Calculations on a Ti atom (in Br2Ti; bonded to 2 Br, and to 4 W of the surface) of reacted TiBr4 (split into Br2Ti (on W) and 2 × Br (on W)) on clean W(110) surface (θ = 0.88 nm⁻²) with r2SCAN+rVV10 (remark: other products may be lower) yield a length of the Ti–Br bond of 2.50 Å, a shortest Ti–W bond length to the surface of 2.64 Å, a longest Ti–W bond length to the surface of 2.98 Å and a vertical position with respect to the top non-H surface atom prior to adsorption of 2.1 Å.